MgMnGa4Se8 (space group P-4) by r2SCAN+rVV10 and HSE06 -> elastic modulus c11 58.1 GPa, elastic modulus c12 26.7 GPa, elastic modulus c13 35.5 GPa, elastic modulus c33 60.4 GPa, elastic modulus c44 33.3 GPa, elastic modulus c66 26.9 GPa
Sr2SiF8 (space group C2/m) by r2SCAN (remark: has imaginary modes; without LO-TO splitting) -> ω_max(Γ) 811 cm⁻¹
ordered CuGaTe0.5S1.5 (space group C2) by r2SCAN -> maximum longitudinal piezoelectric coefficient e_33* 0.05 C/m2, maximum d_33 over all directions 0.5 pC/N, maximum shear piezoelectric charge constant 1.0 pC/N, magnitude of the hydrostatic piezoelectric strain constant 0.5 pC/N, piezoelectric voltage constant g_33 maximized over crystal orientation 5.1 mV m/N, maximum k_t² 0.0 %
Ba3Al2Ge2 (space group Immm) by r2SCAN -> % change in a per 1% change in cell volume 0.28, relative change in lattice constant b (%) for a volume expansion of 1% 0.36, relative change in cell parameter c (%) for a relative volume change of 1% 0.36
ScRhTe (space group F-43m) by r2SCAN -> highest phonon frequency ω_max 260 cm⁻¹, maximum longitudinal phonon frequency at the Gamma point 249 cm⁻¹, average phonon frequency 165 cm⁻¹, Debye temperature from the mean phonon frequency 317 K, largest frequency gap in the phonon band structure 33 cm⁻¹, zero-point energy 30.8 meV/atom
BiGaO3 (space group R3c) by r2SCAN -> highest linear electro-optical (Pockels) coefficient 14.6 pm/V, maximum electro-optic figure of merit n³r 188 pm/V, maximum electro-optic figure of merit n³r/ε (ε along the field) 5.75 pm/V
Bi6TeO12 (space group R-3), T = 300 K by r2SCAN+rVV10 -> 3rd-order/2nd-order force ratio in percent for thermal displacements with classical statistics 16, 100 × τ_4ph⁻¹/τ_total⁻¹ for heat-carrying modes 10, coherence contribution to lattice thermal conductivity in percent 16
La2ZrS5 (space group Pnma) by r2SCAN -> square root of the per-axis mean-square displacement (MSD) of La at 0 K 0.036 Å, square root of the per-axis mean-square displacement (MSD) of Zr at 0 K 0.038 Å, square root of the per-axis mean-square displacement (MSD) of S at 0 K 0.051 Å
Cd3O2S (space group Cc) by r2SCAN (remark: signs depend on the cell's orientation) -> piezoelectric constant e11 0.55 C/m2, piezoelectric constant e12 -0.58 C/m2, piezoelectric constant e13 -0.06 C/m2, piezoelectric constant e15 0.37 C/m2, piezoelectric constant e24 0.39 C/m2, piezoelectric constant e26 -0.57 C/m2
CrW3S8 (space group P-6m2), T = 300 K by r2SCAN+rVV10 -> median mean free path Λ of thermal energy carriers 350 nm, median v_g of heat-carrying phonons 3.1 km/s, median heat-carrier lifetime 62 ps
CaHf(AsO4)2 (space group I-4m2), T = 300 K by r2SCAN -> 3rd-order/2nd-order force ratio in percent for thermal displacements with classical statistics 14, 100 × τ_4ph⁻¹/τ_total⁻¹ for heat-carrying modes 5, coherence contribution to lattice thermal conductivity in percent 4
RbY3F10 (space group Fm-3m), at 600 K by r2SCAN -> upper cut-off frequency enclosing 50% of the integrated spectral thermal conductivity κ(ω) for 100 nm grains 56 cm⁻¹, upper cut-off frequency enclosing 90% of the integrated spectral thermal conductivity κ(ω) for 100 nm grains 208 cm⁻¹
CaY2HfO6 (space group R3) by r2SCAN -> maximum longitudinal piezoelectric coefficient e_33* 0.71 C/m2, maximum d_33 over all directions 4.0 pC/N, maximum shear piezoelectric charge constant 3.8 pC/N, magnitude of the hydrostatic piezoelectric strain constant 3.8 pC/N, piezoelectric voltage constant g_33 maximized over crystal orientation 30.0 mV m/N, maximum k_t² 2.1 %
Ca3Ga2O6 (space group I4/mmm), negative charge carriers (e⁻) by HSE06 with spin–orbit coupling -> thermopower S with 1e+18 carriers/cm³ at 300 K -393 μV K⁻¹, thermopower S with 1e+19 carriers/cm³ at 300 K -204 μV K⁻¹, thermopower S with 1e+20 carriers/cm³ at 300 K -69 μV K⁻¹
Ga2TeS2 (space group I41md) by r2SCAN+rVV10 -> root-mean-square displacement of gallium along the c axis at 298 K 0.107 Å, Ga RMS displacement ⊥ c at 298 K 0.108 Å, root-mean-square displacement of tellurium along the c axis at 298 K 0.113 Å, Te RMS displacement ⊥ c at 298 K 0.140 Å, root-mean-square displacement of sulfur along the c axis at 298 K 0.103 Å, S RMS displacement ⊥ c at 298 K 0.105 Å
C16H12Cl2CoN8 (space group P-1) by r2SCAN+rVV10 (remark: without LO-TO splitting) -> ω_max(Γ) 3198 cm⁻¹